{"compound": "tetragonal InSn", "space_group": "P4/mmm, no. 123", "method": "r2SCAN", "ΔEf [eV atom⁻¹]": 0.12}
{"compound": "monoclinic La5Ga", "space_group": "C2/m, no. 12", "method": "r2SCAN", "ΔEf [eV atom⁻¹]": -0.20}
{"compound": "SrAg2In", "space_group": "Pnma", "method": "r2SCAN", "ΔEf [eV atom⁻¹]": -0.32}
{"compound": "orthorhombic Y3MgRu", "space_group": "Fmmm, no. 69", "method": "r2SCAN", "ΔEf [eV atom⁻¹]": -0.23}
{"compound": "monoclinic Ba2PdUO6", "space_group": "C2/m, no. 12", "method": "r2SCAN", "ΔEf [eV atom⁻¹]": -2.78}
{"compound": "monoclinic KTlSiTe2S", "space_group": "C2/m, no. 12", "method": "r2SCAN+rVV10", "ΔEf [eV atom⁻¹]": -0.70}
{"compound": "monoclinic La2NpPuN6", "space_group": "P21/c, no. 14", "method": "r2SCAN", "ΔEf [eV atom⁻¹]": -1.44}
{"compound": "monoclinic Rb2CePa2Te6", "space_group": "C2/m, no. 12", "method": "r2SCAN+rVV10", "ΔEf [eV atom⁻¹]": -1.29}
{"compound": "triclinic C12H12Br2CuN2O3", "space_group": "P-1, no. 2", "method": "r2SCAN+rVV10", "ΔEf [eV atom⁻¹]": -0.18}
{"compound": "CeVSbO6", "space_group": "P-31c", "method": "r2SCAN+U", "ΔEf [eV atom⁻¹]": -2.60}
{"compound": "cubic InPuF6", "space_group": "Fm-3m, no. 225", "method": "r2SCAN+U", "ΔEf [eV atom⁻¹]": -3.43}
{"compound": "orthorhombic Zr5Ru6In", "space_group": "Immm, no. 71", "method": "r2SCAN", "ΔEf [eV atom⁻¹]": -0.67}
{"compound": "monoclinic PdAgZn2", "space_group": "P2/m, no. 10", "method": "r2SCAN", "ΔEf [eV atom⁻¹]": -0.30}
{"compound": "tetragonal La3GeN", "space_group": "P4/mbm, no. 127", "method": "r2SCAN+rVV10", "ΔEf [eV atom⁻¹]": -1.08}
{"compound": "Sr2Ni3PdSb4", "space_group": "P-4m2", "method": "r2SCAN", "ΔEf [eV atom⁻¹]": -0.64}
{"compound": "tetragonal C7H4CuNS2", "space_group": "I-4, no. 82", "method": "r2SCAN+rVV10", "ΔEf [eV atom⁻¹]": 0.04}
{"compound": "PdSnSb", "space_group": "P21/c", "method": "r2SCAN", "ΔEf [eV atom⁻¹]": -0.35}
{"compound": "monoclinic Rh2PdSn4", "space_group": "C2/m, no. 12", "method": "r2SCAN", "ΔEf [eV atom⁻¹]": -0.41}
{"compound": "orthorhombic Y2Sc3Pd4Si6", "space_group": "Immm, no. 71", "method": "r2SCAN", "ΔEf [eV atom⁻¹]": -0.96}
{"compound": "tetragonal RaMnSbF", "space_group": "P4/nmm, no. 129", "method": "r2SCAN+rVV10", "ΔEf [eV atom⁻¹]": -2.03}
{"compound": "triclinic GaIF", "space_group": "P-1, no. 2", "method": "r2SCAN+rVV10", "ΔEf [eV atom⁻¹]": -1.49}
{"compound": "monoclinic CsTl2OsCl8", "space_group": "P2/m, no. 10", "method": "r2SCAN+rVV10", "ΔEf [eV atom⁻¹]": -1.14}
{"compound": "trigonal HgZnCoF6", "space_group": "P-31c, no. 163", "method": "r2SCAN+U", "ΔEf [eV atom⁻¹]": -2.17}
{"compound": "rhombohedral CaGd2Cu2Al7", "space_group": "R-3m, no. 166", "method": "r2SCAN", "ΔEf [eV atom⁻¹]": -0.47}